DFT results

PBEsol predicts that a neutral N vacancy in HfZrCN (P3m1) (36-atom cell, from the pure elements) has a formation enthalpy of 2.6 eV.